Calculations on YbPb3 in Pm-3m, No. 221 with r²SCAN yield a DOS at the Fermi level of 0.27 per eV per atom.

With r²SCAN, we obtain for CrCo2Pd6 in Fmmm, No. 69 a DOS at the Fermi level of 0.67 per eV per atom.

With r²SCAN, we obtain for LiCe2HfS5 in Cmc21, No. 36 a DOS at the Fermi level of 0.44 per eV per atom.

Calculations on MnAu2 in I4/mmm, No. 139 with r²SCAN yield a DOS at the Fermi level of 0.32 per eV per atom.